DFT results

We ran BEEF-vdW on rev-vdW-DF2 geometries on an ordered monolayer of the phosphonic acid C10H6F17O3P (R-PO(OH)2 → RPO3* + H2, R = 1H,1H,2H,2H-perfluorodecyl) on bare Co(0001) (3.17 molecules per nm², 1 per cell) (remark: not checked against measurements) and found that its reaction energy per molecule (from the uncoated surface and the gas, negative if favourable) is -1.61 eV and its work function of the uncoated surface is 5.14 eV.

When GaN (101̄0) slab with every top Ga bonded to one OH and every top N to one H, after swapping 1.0 OH/nm² for Br (0.99 nm² surface cell) is calculated with RPBE//r2SCAN+rVV10, the shift of the vacuum level from the unmodified surface (against the potential deep in the slab) is 0.27 eV.

We ran RPBE ΔSCF on r2SCAN+rVV10 geometries on a C atom (bonded to H and 2 C, and to Ni of the surface) of intact adsorbed CpH on bare NiSi(010), in the setting Pnma, whose b is the shortest axis (coverage 0.89 per nm²) (remark: not checked against measurements; the thin slab distorts; the surface is metastable, as it has a lower form) and found that its core-level C 1s binding-energy shift (relative to C bonded to H and 2 C in gaseous CpH, 1.35 and 1.46 Å from its heavy neighbours, after adding the adsorbate-free surface's work function) is -1.45 eV.

When an excess Y atom in non-crystalline TaN (inserted into the largest voids, then relaxed, average over sites) is calculated with PBEsol on r2SCAN geometries (remark: the same calculation in r2SCAN missed its lab check; a learned potential made the glass; an estimate, as the glass settled further at some sites; single hops understate the barrier to diffusion), the solution energy at the easiest hop's saddle (against bulk Y) is 1.40 eV.

When an In atom (bonded to 5 O; 3.79 Å from the defect) at an O vacancy (charge +2; the missing O was bonded to 2 In and 1 Ga; nearest metals Ga at 2.1 Å, In at 2.4 Å, In at 2.4 Å, In at 3.5 Å and Ga at 3.7 Å) in amorphous In-Ga-Zn oxide (In:Ga:Zn = 3:2:1) is calculated with HSE06 on r2SCAN geometries (remark: such values missed their lab check, which had only other elements; a learned potential made the glass), the quadrupole coupling C_Q of ¹¹⁵In is 277 MHz.

We ran DFT-r2SCAN on a Ga atom (bonded to 5 O at 1.84 to 2.06 Å) in amorphous In-Ga oxide (In:Ga = 2:1) (defect-free, quenched sample 6) (remark: such values missed their lab check; a learned potential made the glass) and found that its quadrupole coupling C_Q of ⁷¹Ga is 13.5 MHz and its field-gradient asymmetry η is 0.42.

We ran RPBE//r2SCAN+rVV10 on the reaction SiHCl3(g) → SiHCl2* + Cl* (dissociative adsorption) at two top atoms that face each other across a trough (bare Si and bare Si) on Si(110) surface with its remaining dangling bonds terminated by H (1.25 nm² surface cell) (remark: not checked against measurements) and found that its adsorption energy before reaction (negative if bound) is 0.16 eV and its reaction energy (from the separated reactants to the product) is -1.32 eV.

When the reaction MoO2Br2* + SiI3* → MoO2Br* + SiBrI3* on Mo/Si-terminated tetragonal MoSi2(110) is calculated with harmonic transition-state theory on rev-vdW-DF2 (remark: this method missed its lab check on barriers; a much lower path may exist), the log10 of the forward rate constant in s⁻¹ (200 °C, per site at unit coverages) is -0.7, the log10 of the forward rate constant in s⁻¹ (300 °C, per site at unit coverages) is 1.7, the log10 of the forward rate constant in s⁻¹ (400 °C, per site at unit coverages) is 3.4 and the log10 of the backward rate constant in s⁻¹ (300 °C, per site at unit coverages) is 7.3.

When an O atom (bonded to 4 In; 2.89 Å from the defect) at an O vacancy holding one H (charge +1; as H on metal; the missing O was bonded to 2 In and 2 Zn; nearest metals Zn at 1.7 Å, In at 2.0 Å, In at 2.6 Å, Zn at 2.8 Å and Zn at 3.0 Å) in amorphous In-Ga-Zn oxide (In:Ga:Zn = 5:1:6) is calculated with DFT-r2SCAN (remark: such values missed their lab check; a learned potential made the glass; the sign means little, as η is near 1), the quadrupole coupling C_Q of ¹⁷O is 3.41 MHz and the field-gradient asymmetry η is 0.99.

We ran harmonic transition-state theory on optB88-vdW//rev-vdW-DF2 on dissociation of adsorbed CH₂N into HCN* and H* on the Ru/Si-terminated (110) surface of CsCl-type RuSi at an extra Si precoverage of 14.4 nm⁻² (surface cell area 0.97 nm²) (remark: the same calculation in rev-vdW-DF2 missed its lab check on clean surfaces' barriers) and found that its log10 of the forward rate constant in s⁻¹ (200 °C) is -5.0, its log10 of the forward rate constant in s⁻¹ (300 °C) is -1.8 and its log10 of the forward rate constant in s⁻¹ (400 °C) is 0.5.

When a vanadium atom occupying a B lattice site in c-BN (charge 0, spin 1, about Td symmetry, nucleus: V with 4 N at 1.83 Å, part of the defect and with the most spin) is calculated with PBEsol on HSE06 geometries (remark: transition-metal guests' couplings missed their lab check; the orbital term is left out, and may be large), the axial ⁵¹V hyperfine coupling b (A∥ = a + 2b) is 0.00 MHz.

When S on O's site in wurtzite ZnO (P63mc) (charge +1, spin 1/2, about C1 symmetry, nucleus: Zn with 3 O at 1.93 to 1.94 Å and 1 S at 2.28 Å, 2.28 Å from the atom with the most spin, the higher in isotropic coupling's size of 2 such) is calculated with r2SCAN on HSE06 geometries (remark: this charge is never the stable one; not fully relaxed; probably depends on the cell's size; sensitive to the k-mesh), the quadrupole coupling eQVzz/h of ⁶⁷Zn is 18.9 MHz and the net spin on the atom (in its Voronoi cell) is 0.016 electrons.

We ran LAK with a full core hole on r2SCAN geometries on an O atom (of a hydroxyl; neighbours Ga at 1.86 Å (which has 4 O), Ga at 2.04 Å (5 O); H at 1.007 Å; 1.01 Å from the defect) at interstitial H (charge +1; as a hydroxyl; nearest metals Ga at 2.3 Å, Ga at 2.5 Å, Zn at 2.6 Å, Ga at 2.6 Å and Zn at 3.1 Å) in amorphous Ga-Zn mixed oxide with a molar Ga-to-Zn ratio of 5:1 (broadened by 1 eV, energy scale aligned to the experimental peak of ZnO) (remark: not checked against measurements; a learned potential made the glass) and found that its peak cross-section of the O K-edge absorption (1st of 3 peaks) is 1.04 Mb, its peak cross-section of the O K-edge absorption (2nd of 3 peaks) is 1.35 Mb and its peak cross-section of the O K-edge absorption (3rd of 3 peaks) is 0.63 Mb.

When an N atom (bonded to 3 C, and to Si of the surface) of intact adsorbed NMe3 on amorphous SiO₂ surface at a coverage of 4.1 F atoms per nm² (adsorbate coverage of 0.69 per nm²) is calculated with r2SCAN on r2SCAN+rVV10 geometries (remark: one small patch, and a learned potential made the glass; the surface is metastable, as it has a lower form), the Bader charge of N (ground state) is -1.21 e, the Bader charge of N (with the core hole, counting its charge) is -1.17 e and the adsorbate's gain of Bader electrons with the core hole (which overstates the charge transfer) is 0.12.

When the metal atom (of those within 4 Å) whose 1s level changes most at interstitial H (charge +1) in amorphous In-Zn mixed oxide with a molar In-to-Zn ratio of 1:1 is calculated with LAK ΔSCF on r2SCAN geometries (remark: not checked against measurements; a learned potential made the glass; some sites aren't minima in HSE06; some sites include a lasting rearrangement of the glass), the scatter (1σ) of the core-level Zn 2p binding-energy shift (over 14 sites where that is Zn) is 0.31 eV.

When an In atom (bonded to 5 O; 2.43 Å from the defect) at an O vacancy (charge +2; the missing O was bonded to 4 In and 1 Zn; nearest metals Zn at 2.3 Å, In at 2.4 Å, In at 2.4 Å, In at 2.5 Å and In at 2.8 Å) in amorphous In-Zn mixed oxide with a molar In-to-Zn ratio of 2:1 is calculated with DFT-r2SCAN (remark: such values missed their lab check, which had only other elements; a learned potential made the glass; includes a lasting rearrangement of the glass; the sign means little, as η is near 1), the quadrupole coupling C_Q of ¹¹⁵In is -293 MHz and the field-gradient asymmetry η is 0.95.

When an individual Pd adatom at the Ir(111) B-step with triangular microfacets is calculated with RPBE (remark: the same calculation in r2SCAN+rVV10 missed its lab check on barriers), the hopping barrier on the upper terrace is 0.182 eV, the hopping barrier along the step's foot is 0.551 eV, the barrier for descending the step by a hop, from its upper edge is 0.460 eV and the Ehrlich-Schwoebel barrier by a hop (descent saddle less terrace saddle) is 0.197 eV.

We ran r2SCAN+rVV10 on one H atom on unsupported pristine monolayer WS₂ in the 1H phase (at the transition state for permeation) (remark: bonds of the sheet break open) and found that its deformation energy of the sheet is 1.09 eV and its net spin moment is 1 μB.

When an Al atom (bonded to 2 C and Cl, and to N of the surface) of intact adsorbed AlMe2Cl on TiN(111), with a full layer of NH in the places of the next N (coverage 1.08 per nm²) is calculated with RPBE ΔSCF on r2SCAN+rVV10 geometries (remark: not checked against measurements; an idealized termination; a bond of the surface opens), the core-level Al 2p3/2 binding-energy shift (relative to Al bonded to 2 C and Cl in gaseous AlMe2Cl, after adding the adsorbate-free surface's work function) is -4.96 eV.

When Al(N(CH3)2)3 adsorbed on Al-terminated θ-CuAl2(001) precovered with 6.6 I per nm² (surface cell area 1.83 nm²) is calculated with r2SCAN+rVV10//rev-vdW-DF2 (remark: the same calculation in rev-vdW-DF2 missed its lab check on clean surfaces; it binds differently on the clean surface), the change in adsorption energy from the clean surface (positive if weaker) is 2.11 eV.

We ran ωB97M-V/SMD//B3LYP-D4 on the third transition state for Si–N bond breaking in silicon nitride wet etching by aqueous H₂PO₄⁻ (cluster model Si(OH)F₂-NHSiH₃) (3 further explicit waters, etchant at 1 mol/L, associative path; at this point: Si-N breaks) and found that its Si-N Wiberg bond order (bond to the leaving group) is 0.18, its intrinsic atomic orbital charge on the central Si is 2.00 e and its intrinsic atomic orbital charge on the leaving N is -0.98 e.

We ran r2SCAN + Landauer transport on fluorite CoSi₂ Σ3 (112)[11̄0] symmetric tilt grain boundary with Ti replacing Co (solute coverage 2.89 atoms/nm²) (remark: this method missed its lab check on pure metals' clean boundaries; may not be converged) and found that its specific resistance added to the clean boundary's is 0.23 fΩ m², its specific resistance is 1.93 fΩ m², its mean electron reflection probability is 61.1 % and its Landauer conductance per area is 0.3160 ×10¹⁵ S/m².

When Sc on Nb's site in NbSi2 (P6222) is calculated with optB86b-vdW on r2SCAN geometries (remark: not checked against measurements), the solution energy (against bulk Sc and bulk Nb) is 0.32 eV.

When a Pt atom occupying an As lattice site (PtAs) in α-As₂Te₃ (4i Wyckoff site, 6 Te neighbours, mean distance 2.87 Å, chemical potentials set to the elemental phases) is calculated with rev-vdW-DF2 with HSE06 band edges (remark: not checked against measurements), the formation energy with Fermi level in mid gap is -0.66 eV and the most stable charge with Fermi level in mid gap is 1 e.